Within r2SCAN meta-GGA, a dilute Ta impurity in hcp Co is found to have an E_sol(Ta_Co) of 0.56 eV, a ΔH_sol(Ta on Co site) at saturation of 0.98 eV and a ΔV per Ta-for-Co substitution of 6.3 Å^3.